First-principles data

Compound & Symmetry & System & Theory & Remark & Result & experimental value \\
\hline
GaBP2 & P-4m2 & - & GGA-PBEsol & - & mean atomic volume 16 Å^3/atom & - \\
Cd2Zn2SSe3 & Pm & neutral sulfur interstitial, 32-atom cell & HSE06@PBE & - & calculated widest DOS gap near the Fermi level EF 1.875 eV; calculated energy gap between occupied and unoccupied states 1.875 eV & - \\
SiGeO4 (100) & P-42_1m & 8.7 Å film & HSE06@PBE & - & calculated smallest direct gap 4.605 eV & - \\
GeSi2N4 & Pm & - & GFN1-xTB (tight binding) & - & mean atomic volume 12 Å^3/atom & - \\
2H-WSe2 & - & substitutional phosphorus on the selenium site, 1 in 16 & rVV10 & doubtful: it includes the strain energy of another functional's geometry & substitutional energy 1.0 eV & - \\
ScInN2 & P4/mmm & - & GGA-PBE & - & calculated smallest direct gap 1.123 eV & - \\
Al4Sb3As & P-43m & neutral O interstitial, 32-atom cell & GGA-PBEsol & - & largest displacement of a host atom 0.559 Å & - \\
rutile VO2 (100) & - & 11.3 Å film & GGA-PBEsol & - & E_vac − EF 5.7 eV & VO2 (P21/c): work function = 4.81 eV \\
Cd4TeSe2S & P-42m & - & GGA-PBEsol & - & heat of formation -0.5 eV/atom & - \\
GaAlN2 & P3m1 & (11-20) surface, 9.4 Å film & LDA & - & conduction band minimum below the vacuum level 3.8 eV & - \\
Si3Ge2Sn & P3m1 & substitutional aluminum on the silicon site (next to 3 Si and 1 Sn), 1 in 12 & GGA-PBEsol & - & electronic density of states near the Fermi level (within about 0.4 eV) 0.106 states/eV per atom & - \\
Sc2In2AlN5 & Imm2 & - & SevenNet-0 (machine-learned potential) & - & lowest optical phonon frequency at Γ (imaginary shown as negative) -237.6 1/cm & - \\
InGa2P2As & I-4m2 & substitutional tellurium on the arsenic site, 1 in 5 & GGA-PBE & - & cell parameter a 4.089 Å; unit-cell edge length c 17.41 Å; average of the 4 shortest interatomic distances from the doping site 2.726 Å; relative variation of the volume per atom 2.766 % & - \\
Ti4Al2CN & P-3m1 & substitutional iron on the aluminum site, 1 in 8 & GGA-PBE & doubtful & electronic density of states near the Fermi level (within about 0.4 eV) 0.566 states/eV per atom & - \\
TiSe2 & - & atomically thin sheet & HSE & - & IP 6.8 eV & - \\
In2TeSe & Cm & atomically thin sheet, 2 layers & HSE06@PBE & - & conduction band minimum below the vacuum level 4.1 eV & - \\
tetragonal Pt2Si (100) & - & 7.9 Å film & GGA-PBE & - & electronic density of states near the Fermi level (within about 0.2 eV) 0.550 states/eV per atom & - \\
Zr4Ge3Sn & P3m1 & under +2.4% of biaxial strain in the (0001) plane (on the ordered crystal's own axes) & GGA-PBE & - & electronic density of states near the Fermi level (within about 0.4 eV) 0.765 states/eV per atom & - \\
TiSn3O8 & R-3 & - & GGA-PBEsol & doubtful: the cell and its end members may not have kept one structure & enthalpy of mixing ΔH_mix from the Pa-3 end members SnO2 and TiO2 5.330 meV per atom & - \\
Na4AgCl5 & Immm & (100) surface, 6.0 Å film & PBE+D3(BJ) & - & IP 5.0 eV & - \\
In2S3 & R-3c & (10-11) surface, 5.5 Å film & PW91 & doubtful: it includes the strain energy of another functional's geometry & specific surface energy 0.3 J m-2 & - \\
MgAg2 (001) & Immm & 13.3 Å film & PET-OMAD-S (machine-learned potential) & - & specific surface energy 1.3 J m-2 & - \\
Ba3ZnP2S (110) & P4/mmm & 16.5 Å film & SevenNet-0 (machine-learned potential) & - & specific surface energy 0.3 J m-2 & - \\
Hf3TiSe8 & P2/m & neutral selenium vacancy (site 2 of 4), 24-atom cell, from the pure elements & PBE+D3(BJ) & doubtful & ΔEf 3.6 eV & - \\